First-principles data

## initially bare Ge(100), with buckled dimers (p(2×2)), after adsorbing 7.8 I per nm², 1.28 nm² cell
r2SCAN+rVV10 results
remark: a rebuilt layer, which a real surface needn't reach
broken backbonds per supercell: 6

## oxygen-vacancy–hydrogen complex near the interface of o-Hf₀.₅Zr₀.₅O₂(100) grown on a-SiO₂, 1.8 Å into the orthorhombic Hf0.5Zr0.5O2 from interface 1
r2SCAN results
remark: one site in one model; the defect moves or rebonds away from this site; the passivant doesn't stay bonded at the defect; includes a wider rearrangement of the stack; its depth differs with its charge; not checked against measurements
E_bind of H (isolated-atom reference, positive = stable against loss of the atom), same charge +2 with and without the atom: 0.33 eV

## amorphous phase of In-Ga-Zn-O with 2:1:3 cation stoichiometry, Zn atom (bonded to 4 O; 3.30 Å from the defect) at an O vacancy holding one H (charge +1; as H on metal; the missing O was bonded to 1 In and 2 Zn; nearest metals Zn at 1.8 Å, In at 2.0 Å, Zn at 2.6 Å, Zn at 3.4 Å and Zn at 3.4 Å)
LAK on r2SCAN geometries results
remark: such values missed their lab check; a learned potential made the glass
⁶⁷Zn quadrupole coupling constant (C_Q): -28.9 MHz

## Ga-Zn-O in the amorphous phase (Ga:Zn at. ratio 2:1), Ga atom (bonded to 4 O; 3.59 Å from the defect) at interstitial H (charge -1; as H on metal; nearest metals Zn at 1.7 Å, Zn at 1.7 Å, Ga at 2.5 Å, Ga at 3.1 Å and Ga at 3.3 Å)
HSE06 on r2SCAN geometries results
remark: such values missed their lab check; a learned potential made the glass; usually not the lowest form at this charge; includes a lasting rearrangement of the glass
⁷¹Ga quadrupole coupling constant (C_Q): -6.9 MHz

## Si(100)-(2×1) with coadsorbed NH₂ and H (one pair per dimer, all NH₂ along one edge of the dimer row), band of the C-H stretch of CH2 bonded to C and N (the lower in wavenumber of 2 such; 3 modes per cell) at the reacting site after the step N-H* + Hf(NEtMe)4 → N-Hf(NEtMe)3* + HNEtMe, 1.2 nm² cell
r2SCAN+rVV10 results
remark: the product may have lower forms
ω_harm (lowest mode of the band): 2890 cm^-1
harmonic wavenumber of the highest mode in the band: 2906 cm^-1
harmonic wavenumber for polarization perpendicular to the surface: 2901 cm^-1
IR frequency in the harmonic approximation, with the E-field along the surface: 2891 cm^-1

## Al adatom at a close-packed Nb(110) step
transition-state theory on PBEsol results
remark: the same calculation in r2SCAN+rVV10 missed its lab check on barriers; the prefactor is assumed, and may be tenfold off
step-down rate per path via exchange with a step-edge atom at 25 °C: 86000 s⁻¹
step-down rate per path via exchange with a step-edge atom at 100 °C: 2.8e+06 s⁻¹
step-down rate per path via exchange with a step-edge atom at 250 °C: 1.6e+08 s⁻¹
step-down rate per path via exchange with a step-edge atom at 400 °C: 1.4e+09 s⁻¹

## NiF2(110), reaction Ni* + 2 F* + 2 HBr(g) → Ni vacancy + NiBr2(g) + 2 HF(g) at a top Ni atom (originally bonded to 5 F), 1.20 nm² cell
r2SCAN+rVV10 results
remark: this method missed its lab check on which materials etch
overall reaction energy per atom removed: 4.18 eV

## ZrSiO4 in I41/amd, Y on Zr's site next to a vacancy of O, charge +1, atom: Y with 7 O at 2.15 to 2.38 Å, part of the defect
PBEsol ΔSCF on r2SCAN geometries results
remark: such values missed their lab check, which had only other elements
Y 3d core-level shift with respect to Y_Zr in the -1 charge state: 0.94 eV

## substrate-free TiO₂ film (tetragonal rutile, P42/mnm) with (110) orientation and 6 layers of cations, 2×1 cell, bare, doped with 1 Si for Ti per 38 Å² cell, dopants in the outermost cation layer
r2SCAN on r2SCAN+rVV10 geometries results
remark: the same calculation in r2SCAN+rVV10 missed its lab check
seg. energy vs. mid-slab position (negative = favourable): -0.124 eV per Si

## A-lanthanum oxide, C at the O position, net spin 0 μB at charge +4 and 1 μB at charge +3, in a metastable form at charge +4
r2SCAN results
remark: one charge is never the lowest (negative U); the host also self-traps holes; such values missed their lab check
FWHM at 0 K of the luminescence from hole capture by a centre of charge +3: 0.48 eV

## tantalum hemicarbide (Ta₂C) in P3̄m1, #164, Ge diffusion by exchange with a vacancy, on Ta's site, paired with a vacancy of Ta, rich limits set by the pure elements or spontaneous vacancies, ignoring other compounds
r2SCAN results
remark: this method missed its lab check; diffusion in real samples may be far faster
Ea for diffusion, equilibrium cv, Ta-rich: 8.31 eV
Ea for diffusion, equilibrium cv, C-rich: 7.21 eV

## reaction RuCp2* → Ru(cyclo[CCHCHCHCH])(Cp)* + H* on Ru(10-15) precovered with 11.8 H per nm², 1.69 nm² cell
optB88-vdW//rev-vdW-DF2 results
remark: the same calculation in rev-vdW-DF2 missed its lab check on clean surfaces' barriers
ETS − E(gas-phase reactant): -1.46 eV

## nickel monosilicide (NiSi) in Pnma, #62, added Mg atom, having taken the site of one Ni, which it pushed off
r2SCAN results
Bader charge on Mg: 1.60 e
atomic magnetic moment of magnesium: 0 μB
defect relaxation volume: 22.4 Å³
d_min(Mg-Ni): 2.38 angstrom
d_min(Mg-Si): 2.45 angstrom

## the gas-phase protolysis Ru(Me-amd)2(CO)2 + CH3OH → Ru(Me-amd)(CH3O)(CO)2 + HMe-amd, HMe-amd: N,N'-dimethylacetamidine, Me-amd: N,N'-dimethylacetamidinate
ωB97M-V//ωB97X-D3(BJ) results
remark: this method missed its lab check on activation energies; the saddle lies below the separated products
ΔH‡(298 K) relative to separated reactants on the singlet surface: 29.5 kJ/mol

## SiO₂/Si(001), Si atom (bonded to 1 P at 2.29 Å and 3 Si at 2.34 to 2.41 Å; bonded to the added P; 1.9 Å into the Si from the interface) at a Si dangling bond (backed by three Si, a model of the Pb1 centre) with P in place of the Si (charge 0; 0.6 Å into the Si from the interface) in a stack
HSE06 ΔSCF results
remark: atoms' shifts narrowly missed their lab check; one small model of the interface; the frozen core made Si's shifts 12% too large in test molecules
Si 2p binding energy shift with respect to the same atom without the defect: 0.38 eV

## bulk solid CuCl in F-43m, etch reaction CuCl(s) + CH3OH(g) → Cu(OCH3)(g) + HCl(g)
rev-vdW-DF2//r2SCAN+rVV10 results
remark: only r2SCAN+rVV10 has a lab check's verdict
overall reaction energy per atom removed: 3.39 eV